First-principles data

BH<sub>2</sub>* → BH* + H* on W(110) by rev-vdW-DF2 (remark: this method missed its lab check) → activation energy (E<sub>a</sub>) relative to the adsorbed reactant state 0.37 eV